crystal  symmetry  theory  remark  V/N [A^3/atom]
Pt₄Ni₄Ga  I4/mmm, No. 139  DFT-r2SCAN  doubtful  13.1